With PBEsol ΔSCF on r²SCAN+rVV10 geometries, we obtain for a surface In atom (bonded to 5 O, and to O of the adsorbate; 1.4 Å below the adsorbate-free surface's top heavy atom; one of 2 alike) beside the adsorbed product of the step OH* + AcOH → OAc* + H2O on hydroxylated bixbyite In2O3(111), with 3.4 bridging OH per nm² (coverage 0.56 per nm²) (remark: its calibration, in a metal, may not carry over; the product may have lower forms) a binding energy Eb of the indium 3d5/2 level with respect to the vacuum level of the surface without adsorbates (calibrated to one measured line) of 448.31 eV.